Crystal	Space group	System	Method	Remark	Minimum C-O distance [Å]	Separation of the carbon atom from the closest ideal C-neighboring ruthenium lattice site [Å]	Jump length of C [Å]
RuO₂	P4₂/mnm	carbon diffusing interstitially, at the highest-energy saddle point for 3D diffusion, C coordinated by 2 O	r²SCAN	run without spin, though r2SCAN would give the crystal moments	1.29	1.40	1.05